First-principles data

Compound & Symmetry & Theory & Remark & Result \\
\hline
SrCu2GeTe4 & I-42m & r²SCAN & doubtful: it relaxed to a cell whose proportions differ from the given one's by over 8% & formation energy -0.49 eV/atom \\
Al6WTa & C2/m, #12 & MACE-MPA-0 (machine-learned potential) & - & bulk modulus 162 GPa \\